r2SCAN meta-GGA run on Si₂CN₄ in Aea2, No. 41, point defect W_{Si} (remark: this charge state isn't settled) finished: nearest-neighbour W–N distance, charge state -1 = 1.96 Å, off-center displacement of W (charge state -1) = 0.33 Å